Crystal; Space group; System; Theory; Remark; Result
hafnia (HfO2); Pca21; substitutional lutetium impurity at the hafnium site, μ_tot(q = +1) = 2 μB, μ_tot(q = 0) = 1 μB; hybrid DFT (HSE06); "the same atoms are lower as another defect; the carrier changes its orbital on the way; from an extrapolated curve; such barriers missed their lab check, and real ones can be far lower"; "classical hole capture barrier at charge 0 from the configuration coordinate diagram 0.08 eV; Marcus activation energy for hole capture by the defect in charge state 0 0.10 eV"
reaction Ru(acac)3* → Ru(acac)2* + acac* on Ru(0001) precovered with 3.8 NH per nm²; -; 1.59 nm² cell, acac: acetylacetonate; optB88-vdW//rev-vdW-DF2; "the same calculation in rev-vdW-DF2 missed its lab check on clean surfaces' barriers; the barrier may be too high, as the path starts above the reactants' lowest state; DFT didn't follow the whole path; the clean surface's value is doubtful"; TS energy shift, covered minus clean surface, gas-referenced 1.18 eV
the gas-phase dissociative electron attachment e⁻ + InH(OMe) → InH⁻ + OCH3; -; -; r²SCAN-D4//ωB97X-D3(BJ); not checked against measurements; thermochemical threshold E_th(0 K) 1.42 eV
(110) face of bare tungsten; -; ordered monolayer of the thiol C4H10S (R-SH → RS* + ½ H2, R = butyl); optB88-vdW on rev-vdW-DF2 geometries; this kind of calculation missed its lab check; surface density that minimises the energy per adsorbed molecule (3.54, 4.04 and 4.72 compared) 3.54 molecules/nm²
amorphous SiO2 with 4.1 OH per 100 Å² of surface; -; "reaction O-H* + HfI4 → O-HfI3* + HI at a full inhibitor layer of acetic acid (bound by AcOH + OH* → C2H3O2* + H2O; 3.4 per nm²), less one molecule per cell,, supercell area of 1.45 nm²"; r²SCAN+rVV10; "an unconfirmed saddle; one patch of a glass that a learned potential made; the slab has a lower form"; "QTAIM charge of the reacting O atom at the transition state -1.48 e; QTAIM charge of the reacting H atom at the transition state 0.24 e; QTAIM charge of the reacting Hf atom at the transition state 2.33 e; QTAIM charge of the reacting I atom at the transition state -0.26 e"
InGaZnO4 (amorphous, low density, 5.53 g/cm³); -; "Zn atom (bonded to 5 O; 3.57 Å from the defect) at an O vacancy holding one H (charge -1; as H on metal; the missing O was bonded to 2 In and 1 Zn; nearest metals In at 2.0 Å, In at 2.1 Å, Zn at 2.7 Å, Zn at 3.5 Å and In at 3.6 Å)"; DFT (r2SCAN); "such values missed their lab check; a learned potential made the glass; it may ionize in a larger cell; metals trap two of the electrons, and in HSE06 such forms are almost never as stable as charge +1"; "C_Q (e²qQ/h) of ⁶⁷Zn -17.5 MHz; quadrupole asymmetry parameter η 0.37"
bare TiN(100) surface; -; "reaction [C5H7O2]* + Mo(NMe2)4 → NMe2* + [C5H7O2]Mo(NMe2)3* (Mo(NMe2)4 = tetrakis(dimethylamido)molybdenum) at a full inhibitor layer of acetylacetone (enol) (bound by Hacac → C5H7O2* + ½ H2; 3.4 per nm²), less one molecule per cell,, supercell area of 1.78 nm²"; rev-vdW-DF2//r²SCAN+rVV10; "not checked against measurements; an unconfirmed saddle; other bonds change too"; "apparent barrier (transition state vs. separated reactants) 2.14 eV; barrier height measured from the adsorbed state 2.59 eV"
C; Fd-3m; O on C's site, charge -1, spin 1/2, about Cs symmetry; r²SCAN on HSE06 geometries; -; "total carbon spin population 0.91 electrons; total oxygen spin population 0.09 electrons"
clean (110) surface of molybdenum; -; N atom (bonded to H and 2 C, and to Mo of the surface) of intact adsorbed pyrrole, θ = 0.89 nm⁻²; r²SCAN ΔSCF on r²SCAN+rVV10 geometries; its lab check passed, but had no case like this; N 1s core-electron binding energy (CEBE) from E_F on a scale anchored to one measured line 399.78 eV
gaseous TaCl4(OSiMe3)⁻; -; doublet, anion of: tetrachloro(trimethylsiloxo)tantalum; ωB97X-D3(BJ); -; max. bond angle Cl-Ta-O 121 deg
the gas-phase reaction Sn(NCO)4 → Sn(NCO)3 + NCO; -; -; a collision-limit estimate on r²SCAN-D4//PBE0-D3(BJ); not checked against measurements; "maximum possible log10 k∞ at 200 °C, k∞ in s⁻¹ -17.6; maximum possible log10 k∞ at 300 °C, k∞ in s⁻¹ -11.3; maximum possible log10 k∞ at 400 °C, k∞ in s⁻¹ -7.0"
Si(111), with one H on each top Si atom; -; etch step (*Si)SiCl3 + H2O(g) → *SiH + SiCl3(OH)(g) (H2O breaking the last Si-Si back bond), 1.15 nm² cell; r²SCAN+rVV10; its k-points omit Γ, so the gap may be too wide; vacuum-referenced energy of the slab's lowest unoccupied state after reaction and desorption of any volatile product -3.62 eV
the gas-phase reaction Nb(NtBu)(NMe2)3 → Nb(NtBu)(NMe2)2 + NMe2; -; -; r²SCAN-D4//PBE0-D3(BJ); not checked against measurements; BDE at 298 K 328.3 kJ/mol
six-coordinated surface site of GaF3(01-12); -; reaction Ga* + 3 F* + 2 SiCl4(g) → Ga vacancy + GaFCl2(g) + 2 SiFCl3(g) at a top Ga atom (originally bonded to 6 F), cell area 2.01 nm²; RPBE//r²SCAN+rVV10; r2SCAN+rVV10 missed its lab check on which materials etch; total reaction energy per atom removed 0.38 eV
the gas-phase ion-pair formation e⁻ + Ta(NtBu) → Ta⁻ + NtBu⁺ (rearranged) + e⁻; -; -; ωB97M-V//ωB97X-D3(BJ); "not checked against measurements; unsure, as CCSD(T) disagrees; an atom's spin-orbit lowering may be too small"; thermochemical threshold E_th(0 K) 11.73 eV
perovskite BaTiO3 with 1 Ti vacancy and 2 O vacancies in 8 formula units; -; lowest arrangement found, stress-free, space group Cm, pseudocubic axes a ≤ b ≤ c, single domain at 0 K and fixed strain; DFT (PBEsol); "the same calculation in r2SCAN+rVV10 missed its lab check; seems to include a switch that may be irreversible; the cell is polar, so this may be a frozen ferroelectric's response"; "secant permittivity along b between ±1 MV/cm 146; b-axis induced polarization at E = 1 MV/cm (stiffer bias polarity) 11.46 μC cm⁻²; stored energy density at 1 MV/cm along the b axis for the stiffer field polarity 6.30 J/cm³; P_ind along b at 1 MV/cm (softer field polarity) 14.18 μC cm⁻²; ESD at 1 MV/cm along b (softer bias polarity) 4.97 J/cm³"
*CoCl2 → *CoCl + *Cl on the Co/Si-terminated CoSi(100) facet; -; -; harmonic transition-state theory on rev-vdW-DF2; this method missed its lab check on barriers; "log10 of the rate constant of the forward reaction in s⁻¹ at 200 °C 6.1; log10 of the rate constant of the forward reaction in s⁻¹ at 300 °C 7.3; log10 of the rate constant of the forward reaction in s⁻¹ at 400 °C 8.1; log₁₀(k_−1/s⁻¹), reverse step, per site with θ = 1 for each reacting adsorbate, T = 300 °C 10.9; common logarithm of the reaction probability per molecule striking the surface from the gas at 300 °C 0.0"
isolated neutral C–Al atom pair; -; most stable electronic state found, E = 0 for the dissociated atoms; scalar-relativistic ωB97M-V; not checked against measurements; "V(r = 1.3 Å) 4.531 eV; V(r = 1.4 Å) 1.534 eV; V(r = 1.5 Å) -0.485 eV; V(r = 1.6 Å) -1.943 eV"
tetragonal (P4mm) PbTiO3(001) sandwiched between short-circuited Pt(001) electrodes; -; monodomain ferroelectric of 17 cation planes with TiO2 terminations, biaxially strained by -1%, fcc platinum epitaxially strained to it, atomically sharp interfaces; RPBE on r²SCAN+rVV10 geometries; not checked against measurements; out-of-plane electric field in the film (negative when opposite to the polarization) -0.2 MV/cm
pyridine adsorbed on bare bixbyite Y2O3(111); -; not dissociated, surface concentration 0.52E14 cm-2; r²SCAN+rVV10; -; adsorbate binding energy E_b (more negative = stronger binding) -1.42 eV
isolated neutral P–W atom pair; -; different orbitals for different spins, lowest state found; scalar-relativistic ωB97M-V; unlike r2SCAN's; "N↑ − N↓ at 1.2 Å separation 3; N↑ − N↓ at 1.3 Å separation 3; N↑ − N↓ at 1.6 Å separation 1"
amorphous InGaZnO_x (In/Ga/Zn molar ratio 1/2/1); -; "Ga atom (bonded to 4 O; 3.92 Å from the defect) at interstitial H (charge -1; as a hydroxyl; nearest metals In at 2.5 Å, In at 2.6 Å, In at 2.6 Å, Ga at 2.9 Å and In at 3.0 Å)"; DFT (r2SCAN); "not checked against measurements; a learned potential made the glass; it may ionize in a larger cell; metals trap two of the electrons, and in HSE06 such forms are almost never as stable as charge +1; includes a lasting rearrangement of the glass; without the cell's charged background, about 0.2 eV higher per unit of positive charge; with the core hole its sign may differ"; "initial-state Ga 1s binding energy relative to the average for gallium in the defect-free film -0.17 eV; initial-state gallium 1s core-electron binding energy minus that of the same atom without the defect 0.01 eV"
gas-phase dissociative ionization e⁻ + PhCHO → C7H5O (SMILES O=[C]c1ccccc1) + H⁺ + 2 e⁻; -; parent molecule: benzaldehyde; PBE0-D3(BJ)//ωB97X-D3(BJ); -; thermochemical threshold E_th(0 K) 17.37 eV
the reaction CH2CCC* → CH2C* + C2* on Ni/Si-terminated NiSi(111) precovered with 13.0 Si per nm²; -; 1.16 nm² cell; RPBE//rev-vdW-DF2; the clean surface was searched harder than the layer; TS energy shift, covered minus clean surface, gas-referenced 0.72 eV
SiH3F_ads → SiH2F_ads + H_ads on silicon-terminated CoSi2(111); -; -; r²SCAN+rVV10//rev-vdW-DF2; the same calculation in rev-vdW-DF2 missed its lab check; "intrinsic activation energy of the surface step, from the adsorbed reactant 0.29 eV; E_a,app (from the gas-phase reactant) 0.03 eV"
single Cs atom on free-standing ML 1H-WSe2 with one empty Se column; -; -; RPBE on r²SCAN+rVV10 geometries; not checked against measurements; E_b for penetration through the sheet, from the landing site 7.43 eV
monoclinic gallium(III) oxide; -; substitutional carbon impurity at the oxygen site, charge +1, spin 1/2, on the O site with 3 Ga at a mean 1.87 Å, about Cs symmetry, nucleus: O with 4 Ga at 1.83 to 2.10 Å, 2.72 Å from the atom with the most spin, mean of 2 alike; hybrid DFT (HSE06); this charge is never the stable one; spin-up minus spin-down p occupation in the atom's PAW sphere 0.036 electrons
the reaction Ru(tmm)(CO)* → Ru(CO)* + tmm* on Ru/Si-terminated CsCl-type RuSi(110); -; tmm: trimethylenemethane; harmonic transition-state theory on RPBE//rev-vdW-DF2; "the barrier may be too low, as DFT didn't follow the whole path; DFT didn't follow the whole path"; "log10 of the rate constant of the forward reaction in s⁻¹ at 200 °C -7.4; log10 of the rate constant of the forward reaction in s⁻¹ at 300 °C -3.8; log10 of the rate constant of the forward reaction in s⁻¹ at 400 °C -1.3; log₁₀(k_−1/s⁻¹), reverse step, per site with θ = 1 for each reacting adsorbate, T = 300 °C 2.7"
Cu(111) with adsorbed BH2Cl; -; -; rev-vdW-DF2; this method missed its lab check; "adsorption energy ΔE_ads (exothermic negative) -1.01 eV; E_form (ref. BH3(g), HCl(g), H2(g)) -1.96 eV"
gaseous GaCl(NH2)⁺; -; singlet, cation of: amidochlorogallium; ωB97X-D3(BJ); -; "r(Ga-Cl) 2.021 angstrom; r(Ga-N) 1.738 angstrom; Cl–Ga–N angle 180 deg"
product complex of the gas-phase protolysis Rh(Me-amd)(CO)2 + HCOOH → Rh(HCOO)(CO)2 + HMe-amd; -; "singlet; HMe-amd: N,N'-dimethylacetamidine, Me-amd: N,N'-dimethylacetamidinate"; PW6B95-D3(BJ)//ωB97X-D3(BJ); not checked against measurements; relative enthalpy at 298 K (vs. separated reactants) -91.2 kJ/mol
reactant complex of the gas-phase reaction Hf(CH3O)(MeCp)2(CH3) + C6H5OH → Hf(OC6H5)(CH3O)(MeCp)2 + CH4; -; "singlet; second reactant: a molecular model of a phenolic hydroxyl; surface modeled: an oxidised carbon mask, or a resist"; ωB97M-V//ωB97X-D3(BJ); not checked against measurements; relative enthalpy at 298 K (vs. separated reactants) -41.8 kJ/mol